{"formula": "zinc-blende InP", "sg": "F-43m", "case": "Bi on In's site, in its lowest form at each charge", "xc": "HSE", "transition level above the valence band top at a hydrostatic volume change of -1.5% (+1/0) [eV]": 0.753, "transition level above the valence band top at a hydrostatic volume change of +1.5% (+1/0) [eV]": 0.725, "transition level above the valence band top at -2% biaxial strain in the (001) plane (+1/0) [eV]": 0.677, "transition level above the valence band top at +2% biaxial strain in the (001) plane (+1/0) [eV]": 0.590, "transition level above the valence band top at -1% strain under uniaxial stress along [110] (+1/0) [eV]": 0.690, "transition level above the valence band top at +1% strain under uniaxial stress along [110] (+1/0) [eV]": 0.700}
{"formula": "Pt in place of one Ti atom 4.6 Å below the Si/Ti-terminated C54-TiSi2(131) surface", "case": "axes a < b < c", "xc": "rev-vdW-DF2", "remark": "this method missed its lab check on pure metals", "substitution energy (Pt taken from solid Pt, Ti returned to solid Ti) [eV]": 0.90}
{"formula": "beta-Si3N4", "sg": "P63/m", "case": "Ge on Si's site next to Ge on Si's site, charge -1, spin 1/2, about C1 symmetry, nucleus: N with 2 Si at 1.66 to 1.69 Å and 1 Ge at 1.93 Å, 1.93 Å from the atom with the most spin", "xc": "DD-PBE0 on HSE06 geometries", "remark": "this charge is never the stable one", "isotropic ¹⁴N hyperfine coupling a [MHz]": 90.0, "axial ¹⁴N hyperfine coupling b (A∥ = a + 2b) [MHz]": 7.32, "quadrupole coupling eQVzz/h of ¹⁴N [MHz]": -1.86, "net spin on the atom (in its Voronoi cell) [electrons]": 0.168}
{"formula": "individual germanium atom adsorbed on Si(111) whose outermost atoms are each terminated by one chlorine atom", "xc": "r²SCAN+rVV10", "remark": "this method missed its lab check on barriers; the adatom is metastable, as it's lower once it enters or rearranges the surface; it may sink or react before it hops; may depend on the cell and k-mesh", "hopping diffusion barrier in the easiest direction [eV]": 0.517}
{"formula": "Si–H bond of the SiGe model cluster Si(GeH3)3–H oxidized by aqueous H2O2 in the presence of NH3", "case": "microsolvated by 3 additional waters, 1 M etchant with its components preassociated, oxidation via a stepwise route", "xc": "LC-ωPBE-D3(BJ)/SMD//B3LYP-D4", "remark": "this method missed its lab check", "Gibbs energy barrier at 25 °C (largest rise from the reactants or any minimum reached first) [kJ/mol]": 145.4, "log10 of the Eyring rate per bond in s⁻¹ (25 °C, 1 mol/L of preassociated etchant)": -12.7}
{"formula": "NiCl2 adsorbed on the Ni (111) facet", "xc": "r²SCAN+rVV10//rev-vdW-DF2", "remark": "the same calculation in rev-vdW-DF2 missed its lab check on binding energies", "harmonic free energy of adsorption at 10 Pa (200 °C) [eV]": -1.97, "harmonic free energy of adsorption at 10 Pa (300 °C) [eV]": -1.71, "harmonic free energy of adsorption at 10 Pa (400 °C) [eV]": -1.46}
{"formula": "the gas-phase dissociative electron attachment e⁻ + SeH(OSiMe3) → SeH⁻ + OSiMe3", "xc": "B2GP-PLYP-D3(BJ)//ωB97X-D3(BJ)", "remark": "not checked against measurements", "thermochemical threshold energy at 0 K [eV]": 0.65}
{"formula": "PdSi", "sg": "Pnma", "case": "MnP-type, b < a < c, uniaxial tension along [100], all other stress components relaxed", "xc": "r²SCAN", "remark": "not checked against measurements; approximate; only a few wavevectors were tested", "true stress at the first instability (by a soft phonon) [GPa]": 13.4, "engineering tensile strain at the first instability [%]": 14.7}
{"formula": "TS2 (Si–N hydrolysis by H2O, SiCN model cluster Si(OH)3-N(CH3)SiH3, aqueous phase)", "case": "3 further explicit waters, in pure water, associative path; at this point: Si-N breaks and 3 H transfers", "xc": "B3LYP-D4/C-PCM", "Si-N distance (bond to the leaving group) [Å]": 2.413, "magnitude of the imaginary frequency [cm-1]": 176}
{"formula": "amorphous InZnO_x (In/Zn = 2/1)", "case": "O atom (neighbours Zn at 2.02 Å (which has 4 O), In at 2.17 Å (5 O), In at 2.20 Å (5 O), In at 2.43 Å (6 O)), quenched sample no. 4, free of defects, convolved with a 1 eV broadening function, energies calibrated on the observed peak of ZnO", "xc": "LAK with a full core hole on r²SCAN geometries", "remark": "not checked against measurements; a learned potential made the glass", "peak cross-section of the O K-edge absorption (1st of 2 peaks) [Mb]": 1.08, "peak cross-section of the O K-edge absorption (2nd of 2 peaks) [Mb]": 0.82}
{"formula": "otherwise clean 2×1 surface of fully strained Si0.5Ge0.5(001) on Si, in-plane strain −2.0%", "case": "reaction OH* → O* + H* (decomposition of an adsorbed fragment; the group's H moves to a surface Si atom that is two bonds from its site, and its O atom bonds to a surface Ge atom that is bonded to its site) at the two atoms of one dimer (Si-OH and Si-H), 2.36 nm² surface cell", "xc": "transition-state theory on r²SCAN+rVV10", "remark": "this method missed its lab check on barriers; one random arrangement of the alloy", "log10 of the rate constant of crossing the barrier in s⁻¹ (400 °C)": 2.0, "log10 of the rate constant of crossing the barrier in s⁻¹ (600 °C)": 4.4, "log10 of the rate constant of crossing the barrier in s⁻¹ (800 °C)": 6.0, "log10 of the rate constant of crossing the barrier in s⁻¹ (1000 °C)": 7.0}
{"formula": "an extra Mg atom in amorphous W4N", "case": "relaxed from the largest voids, mean over sites", "xc": "r²SCAN", "remark": "a learned potential made the glass", "Bader charge of Mg (at the easiest hop's saddle) [e]": 1.59, "Bader volume of Mg (at the easiest hop's saddle) [Å³]": 5.0, "magnetic moment of Mg (at the easiest hop's saddle) [μB]": 0, "distance from Mg to its nearest atom (at the easiest hop's saddle) [Å]": 2.01}
{"formula": "amorphous phase of In-Ga-Zn-O with 2:1:3 cation stoichiometry", "case": "O atom (bonded to 1 In, 2 Ga and 1 Zn; 2.94 Å from the defect) at interstitial H (charge +1; as a hydroxyl; nearest metals In at 2.6 Å, Ga at 2.6 Å, In at 2.7 Å, In at 3.1 Å and In at 3.2 Å)", "xc": "LAK on r²SCAN geometries", "remark": "such values missed their lab check; a learned potential made the glass; includes a lasting rearrangement of the glass", "quadrupole coupling C_Q of ¹⁷O [MHz]": 3.11}
{"formula": "loss of one I atom from adsorbed SiClI to the Si/Ti-terminated Ti5Si3(0001) surface, leaving SiCl* and I*", "xc": "rev-vdW-DF2", "remark": "the program warned about an electronic state; further bonds break past the saddle", "Si-I distance in the transition state (breaking bond) [Å]": 3.35, "magnitude of the transition state's imaginary frequency (rigid slab) [cm-1]": 42, "net Bader charge on the adsorbate in the transition state [e]": -0.91, "zero-point correction to the forward barrier [eV]": -0.02}
{"formula": "gaseous TiCl2(OtBu)", "case": "name: (tert-butoxo)dichlorotitanium", "xc": "binary-encounter-Bethe (BEB) theory on Hartree-Fock orbitals with an ωB97M-V threshold", "remark": "not checked against measurements", "total electron-impact ionization cross section at 10 eV [Å²]": 0.0951, "total electron-impact ionization cross section at 12 eV [Å²]": 0.217, "total electron-impact ionization cross section at 15 eV [Å²]": 1.85, "total electron-impact ionization cross section at 20 eV [Å²]": 6.44}
{"formula": "substitutional Al on an In site with added F near the amorphous HfO2/amorphous In2O3 interface", "case": "d_int = 3.0 Å (in a-In2O3, from interface #1)", "xc": "HSE", "remark": "one site in one model; not checked against measurements", "binding energy (positive if bound) relative to interstitial F 5.8 Å into the amorphous In2O3 (Fermi level at the VBM of amorphous In2O3) [eV]": 0.44, "binding energy (positive if bound) relative to interstitial F 5.8 Å into the amorphous In2O3 (Fermi level at mid-gap of amorphous In2O3) [eV]": 0.44}
{"formula": "cubic SrTiO3", "case": "beryllium-on-titanium substitution (BeTi), using elemental reference phases for the atomic chemical potentials", "xc": "HSE", "remark": "a hybrid suits this metal reservoir poorly; not checked against measurements", "formation energy with Fermi level in mid gap [eV]": 5.67, "most stable charge with Fermi level in mid gap [e]": -2, "formation energy with Fermi level at valence band top (charge +2) [eV]": 4.65, "formation energy with Fermi level at valence band top (charge -2) [eV]": 9.00}
{"formula": "hexagonal La2O3", "case": "hydrogen interstitial defect complexed with a germanium-on-lanthanum substitution (H_i–Ge_La), charge +1, spin 1/2, about Cs symmetry, nucleus: O with 1 H at 0.98 Å and 5 La at 2.58 to 2.85 Å, 3.28 Å from the atom with the most spin", "xc": "HSE", "remark": "this charge is never the stable one", "isotropic ¹⁷O hyperfine coupling a [MHz]": -14.8, "axial ¹⁷O hyperfine coupling b (A∥ = a + 2b) [MHz]": -3.74, "quadrupole coupling eQVzz/h of ¹⁷O [MHz]": -7.05, "field-gradient asymmetry η": 0.06, "net spin on the atom (in its Voronoi cell) [electrons]": 0.020, "net s spin on the atom (in its PAW sphere) [electrons]": 0.002}
{"formula": "amorphous In-Ga-Zn oxide (In:Ga:Zn = 5:1:6)", "case": "O atom (bonded to 1 In and 3 Zn; to 2 In and 2 Zn without the defect; 3.14 Å from the defect) at an O vacancy with one H 2.5 Å away (charge -1; as H on metal; the missing O was bonded to 2 In and 2 Zn; the metals nearest to the vacant site are In at 1.6 Å, In at 1.9 Å, In at 2.5 Å, Zn at 2.5 Å and Zn at 2.8 Å)", "xc": "LAK on r²SCAN geometries", "remark": "such values missed their lab check; a learned potential made the glass; it may ionize in a larger cell; metals trap two of the electrons, and in HSE06 such forms are almost never as stable as charge +1; includes a lasting rearrangement of the glass", "quadrupole coupling C_Q of ¹⁷O [MHz]": -1.59}
{"formula": "HfC", "sg": "Fm-3m", "case": "under uniaxial tension along [110], all other stress components relaxed", "xc": "r²SCAN", "remark": "this method missed its lab check; in r2SCAN an instability sets in before the peak", "ideal tensile strength (first peak of the true stress) [GPa]": 60.2, "ratio of the ideal strength to the Young's modulus": 0.131}
{"formula": "cubic CaF2", "case": "strontium-on-calcium substitution (SrCa)", "xc": "DD-RSH-CAM", "remark": "this charge state isn't settled", "distance from the Sr atom to its nearest neighbour, F (charge +1) [Å]": 2.39, "displacement of the Sr atom from the lattice site (charge +1) [Å]": 0.04}
{"formula": "Ni2Al3", "sg": "P-3m1", "case": "niobium-on-nickel substitution (NbNi), chemical-potential range limited by precipitation of the pure elements or by vacancies forming spontaneously, without other compounds as competing phases", "xc": "r²SCAN", "remark": "not checked against measurements; may not be converged with the cell's size", "solution energy (Ni-rich, Nb from bulk Nb) [eV]": 3.95, "solution energy (Al-rich, Nb from bulk Nb) [eV]": 2.36}
{"formula": "α-quartz SiO2(0001) with 9.7 geminal silanols per nm², F-substituted at 9.7 OH sites per nm²", "case": "one impact of a neutral 50 eV Ar atom, along the normal, straight-in line passing 1.19 Å from F (z = +1.3 Å) and 1.39 Å from Si (z = 0), z from the top, slab at 0 K", "xc": "r²SCAN molecular dynamics", "remark": "one trajectory, not a mean", "greatest recoil energy of any of the slab's F atoms [eV]": 10.42}
{"formula": "near-interface Si_C defect in SiO2/4H-SiC(1-100)", "case": "in 4H-SiC, d = 1.0 Å from interface 2, site CN = 4 (Si)", "xc": "HSE", "remark": "one site in one model; one charge is only metastable; its rebonding leaves an atom further out short of a bond; this method missed its lab check", "transition level above valence band of 4H-SiC (+2/+1) [eV]": -0.02, "transition level below conduction band of 4H-SiC (+2/+1) [eV]": 3.15, "transition level above valence band of amorphous SiO2 (+2/+1) [eV]": 2.48, "transition level below conduction band of amorphous SiO2 (+2/+1) [eV]": 4.99}
{"formula": "monoclinic HfO2", "sg": "P21/c", "case": "Sn on Hf's site next to interstitial Cu, charge -1, atom: O with 2 Hf at 1.97 to 2.10 Å and 1 Sn at 2.22 Å, 2.2 Å from the defect", "xc": "HSE06 ΔSCF on r²SCAN geometries", "remark": "such values missed their lab check", "core-level O 1s binding-energy shift (relative to the same site in the perfect crystal) [eV]": -0.86, "core-level O 1s binding-energy shift (relative to the mean over O's sites in the perfect crystal) [eV]": -1.12}
{"formula": "ceria (CeO2)", "sg": "Fm-3m", "case": "Ni on Ce's site", "xc": "r²SCAN with HSE06 band edges", "remark": "this method missed its lab check on levels", "zero phonon line (hole capture at charge -2) [eV]": 1.93, "relaxation energy (hole capture at charge -2) [eV]": 0.65, "classical barrier to nonradiative capture (hole capture at charge -2) [eV]": 0.63}
{"formula": "diamond-cubic Ge", "case": "indium at a substitutional site complexed with indium at a substitutional site (InGe–InGe), μ_tot(q = 0) = 0 μB, μ_tot(q = -1) = 1 μB", "xc": "r²SCAN + one-dimensional multiphonon theory with HSE06 coupling", "remark": "the pair isn't bound at some charges; from an extrapolated curve; other routes probably dominate; such values missed their lab check badly, and real capture can be far faster", "direct multiphonon capture cross-section at 300 K (hole capture at charge -1) [cm²]": 3e-16}
{"formula": "RuO2", "sg": "P4_2/mnm", "case": "F bound to the Ru vacancy", "xc": "r²SCAN", "remark": "not checked against measurements; run without spin, though r2SCAN would give the crystal moments", "log10 of the vacancies per host atom needed to trap half of the F (100 °C)": -29.2, "log10 of the vacancies per host atom needed to trap half of the F (400 °C)": -16.1, "log10 of the vacancies per host atom needed to trap half of the F (800 °C)": -10.0}
{"formula": "reaction IrCp(CO)2* → IrCp(CO)* + CO* on Ir(211) precovered with 7.7 CO per nm²", "case": "surface cell area 1.82 nm²", "xc": "RPBE//rev-vdW-DF2", "remark": "an adsorbate's ring lies on the surface, and has nearly left its metal; an adsorbed state may be short-lived; the reactant is unbound in this method, so this means little", "activation barrier from the adsorbed reactant [eV]": 0.08}
{"formula": "amorphous InZnO_x (In/Zn = 1/5)", "case": "Zn atom (bonded to 4 O; 3.73 Å from the defect) at an O vacancy (charge 0; the missing O was bonded to 1 In and 3 Zn; nearest metals Zn at 1.5 Å, Zn at 2.0 Å, Zn at 2.4 Å, In at 2.5 Å and Zn at 3.1 Å)", "xc": "r²SCAN", "remark": "not checked against measurements; a learned potential made the glass; with the core hole its sign may differ", "initial-state Zn 1s binding-energy shift (relative to its element's mean in the defect-free film) [eV]": -0.07, "initial-state Zn 1s binding-energy shift (relative to the same atom without the defect) [eV]": 0.09}
{"formula": "amorphous InGaO_x (In/Ga = 3/1)", "case": "Ga atom (bonded to 6 O; 2.41 Å from the defect) at two interstitial H from a split H2 (charge 0; as one H on metal and a hydroxyl; the metals nearest to either H are In at 1.9 Å, In at 2.4 Å, Ga at 2.4 Å, In at 2.5 Å and In at 2.9 Å)", "xc": "r²SCAN", "remark": "not checked against measurements; a learned potential made the glass; with the core hole its sign may differ", "initial-state Ga 1s binding-energy shift (relative to its element's mean in the defect-free film) [eV]": -0.10, "initial-state Ga 1s binding-energy shift (relative to the same atom without the defect) [eV]": 0.19}
{"formula": "short-circuited TaN(111)/Pca2_1-HfO2(001)/TaN(111) heterostructure with each electrode terminated by its Ta plane", "case": "NaCl-type TaN strained onto a film of 8 cation planes, sharp-interface monodomain model, polarization relative to the cubic CaF₂-type structure", "xc": "spin-polarized r²SCAN+rVV10 on geometries relaxed without spin", "remark": "the same calculation in r2SCAN+rVV10 missed its lab check; an electrode reconstructed; includes any change in the interface's bonding", "change in the electron barrier on polarization switching (pointing away from the electrode minus toward it) [eV]": -0.86}